Simulation summary

F4̄3m GaSb(110) on a R3̄m BaGeF₆(011̄2) substrate was studied in r2SCAN+rVV10 with HSE06 band edges, where its valence offset (film less substrate) equals 6.13 eV and its conduction offset (film less substrate) equals -1.81 eV.
P6₃/mmc MoSe₂(0001) covered by Pnma Pd₃B(010) was studied in r2SCAN+rVV10, where its shortest distance across equals 2.44 Å and its interface dipole equals -0.0330 eV.
Within r2SCAN+rVV10 with HSE06 band edges, Imm2 SrSi₆N₈(010) on a R3̄m NaHoS₂(101̄1) substrate (remark: 4f levels left out) is found to have a valence offset (film less substrate) of -0.138 eV and a conduction offset (film less substrate) of 1.19 eV.
Within r2SCAN, Sc6N5 [C2/m] is found to have a bulk modulus of 175 GPa.
R32 Ga₇Te₁₀(011̄2) on a Cmc2₁ BaMgF₄(010) substrate was studied in r2SCAN+rVV10 with HSE06 band edges, where its valence offset (film less substrate) equals 5.60 eV and its conduction offset (film less substrate) equals -2.37 eV.
Within r2SCAN+rVV10, an Ir(111) coating on CaF₂(111) (fluorite structure) is found to have a spacing of 2.32 Å.
P4̄m2 AlGaAs₂(100) [zincblende (110)] covered by I4/mmm Bi₂O₂Se(112), coincidence cell 2 was studied in r2SCAN+rVV10, where its work of separation equals 0.994 J/m², its shortest distance across equals 1.75 Å and its interface dipole equals -1.11 eV.
P63/mmc Ti(0001) on P4/nmm BiOCl(001), fit 2 was studied in r2SCAN+rVV10, where its shortest distance across equals 2.41 Å and its interface dipole equals -0.0171 eV.
Within r2SCAN, a La contact to GaP(110) is found to have an interface energy of -3.41 J/m².
Pbcn CaNb₂O₆(100) on a P4̄m2 AlGaAs₂(112) [zincblende (110)] substrate was studied in r2SCAN+rVV10 with HSE06 band edges, where its valence offset (film less substrate) equals -1.77 eV and its conduction offset (film less substrate) equals 1.77 eV.
Pm3̄m HfRu(110) covered by Fd3̄m TiW(110) [bcc (110)] was studied in r2SCAN+rVV10, where its work of separation equals 5.44 J/m², its shortest distance across equals 2.67 Å and its contact potential equals 0.154 eV.
Within r2SCAN+rVV10, Fm3̄m NbN(100) covered by P6₃/mmc TiSe(101̄0) is found to have a work of separation of 1.19 J/m², a shortest distance across of 1.93 Å and a contact potential of 1.11 eV.
Within r2SCAN+rVV10, monolayer ZrS3 on NiAl(110) (remark: the sheet didn't stay whole) is found to have a unrelaxed work of separation of 1.94 J/m², a spacing of 2.27 Å, a work function of the contact of 4.89 eV and a change of vacuum level on adding the sheet of 0.0229 eV.
Within r2SCAN+rVV10, a Ni(111) coating on CaWO₄(001) (scheelite structure) is found to have a spacing of 1.70 Å.
P63/mmc Mg(0001) on R-3m B6As(01-12) was studied in r2SCAN+rVV10, where its shortest distance across equals 2.39 Å and its interface dipole equals -0.461 eV.
P6₃/mcm Sc₅Si₃(0001)/P6₃mc ZnS(0001)A [4H polytype] was studied in r2SCAN+rVV10 with HSE06 band edges (remark: this method failed a lab check: a barrier's change between two metals on one substrate), where its electron barrier equals 1.07 eV and its hole barrier equals 2.37 eV.
Pnma YF3(010) on P63/mmc BN(0001) was studied in r2SCAN+rVV10, where its work of separation equals 0.268 J/m², its shortest distance across equals 2.82 Å and its interface dipole equals 0.148 eV.
P6₃/mmc BN(0001) on a P6₃/mmc MoSe₂(0001) substrate, coincidence cell 2 was studied in r2SCAN+rVV10 with HSE06 band edges, where its valence offset (film less substrate) equals -1.56 eV and its conduction offset (film less substrate) equals 2.56 eV.
InAs/In0.25Al0.25Ga0.5Sb on InAs(001) was studied in HSE06 with spin–orbit coupling, where its electron barrier from the first layer into the second equals 1.10 eV, its hole barrier from the first layer into the second equals -0.597 eV, its computed first layer's gap equals 0.300 eV and its computed second layer's gap equals 0.801 eV.
P3̄m1 CaMg₂N₂(0001) covered by I4/mmm Ca₂ZnN₂(001) was studied in r2SCAN+rVV10, where its work of separation equals 0.840 J/m², its shortest distance across equals 2.18 Å and its interface dipole equals -1.09 eV.
A (201̄)-oriented surface of Zn₃Al₂S₆ [No. 5] was studied in G₀W₀@r2SCAN, with the vacuum from r2SCAN, where its ionisation energy by G0W0 equals 7.17 eV and its electron affinity by G0W0 equals 2.86 eV.
Nb deposited on a-HfO₂ was studied in r2SCAN (remark: a learned potential made the glass; this method failed a lab check: effective work function on HfO₂), where its effective work function equals 3.74 eV.
Within r2SCAN+rVV10, P6₃/mmc Ru(101̄0) covered by Pm3̄m AuZn(110) is found to have a work of separation of 3.68 J/m², a shortest distance across of 2.55 Å and a contact potential of 0.0746 eV.
Within r2SCAN+rVV10, F4̄3m ZnS(100) covered by C2/m NbTe₂(201̄) is found to have a shortest distance across of 2.91 Å and an interface dipole of -0.320 eV.
P3̄m1 Nd₂O₃(0001) covered by Fm3̄m Cu(111), coincidence cell 2 was studied in r2SCAN+rVV10 (remark: this method failed a lab check: work of separation), where its work of separation equals 1.01 J/m².
Within a dielectric-dependent hybrid with spin–orbit coupling, the β-Ga₂O₃–β-Al₁.₂₅In₀.₂₅Ga₀.₅O₃ heterointerface, strained to β-Ga₂O₃ (010) (remark: this method failed a lab check: barrier for holes) is found to have a hole barrier from the first layer into the second of 0.127 eV.
R3̄m Bi₂Te₂Se(0001) covered by P6₃/mmc Zr(0001), coincidence cell 2 was studied in r2SCAN+rVV10 (remark: this method failed a lab check: work of separation), where its work of separation equals 1.95 J/m².
La₂Pd₄Ge₃As [No. 99] was studied in r2SCAN+rVV10, where its work of adhesion to MgO(001) by r2SCAN+rVV10 equals 0.66 J/m².
Fm3̄m Cu(110) covered by P2₁/m HfTe₃(001), coincidence cell 2 was studied in r2SCAN+rVV10, where its work of separation equals 1.32 J/m², its shortest distance across equals 2.56 Å and its contact potential equals 0.545 eV.
Within r2SCAN, beta-quartz GeO₂ [No. 180] is found to have a strain at the best match to Si(111) that keeps its symmetry of 17.2 %, a strain at the best simple match to Si(111) that keeps its symmetry of 24.2 % and a strain at the best simple match to Si(111) of 17.2 %.
Within r2SCAN+rVV10, Pm3̄m HoTl(110) covered by I4/mmm TiAl₃(112) is found to have a work of separation of 2.21 J/m², a shortest distance across of 2.77 Å and a contact potential of 0.480 eV.
R3̄m Sr₂NBr(101̄4) covered by Fdd2 Ba₃P₄(010) was studied in r2SCAN+rVV10, where its work of separation equals 0.455 J/m², its shortest distance across equals 2.79 Å and its interface dipole equals 0.256 eV.